Task: estimate the PET-OMat-S (machine-learned potential) result for CuCo in P-6m2 (remark: without LO-TO splitting).
Answer: top optical phonon 262 cm⁻¹